Calculated properties

compound, symmetry, functional, result
CoHf2N2, "I4/mmm, tetragonal", MACE-MPA-0 (machine-learned potential), volume 11.7 Å3/atom
In5AsAlP7, R3m, PET-MAD-S 1.6 (machine-learned potential), ΔEf -0.29 eV per atom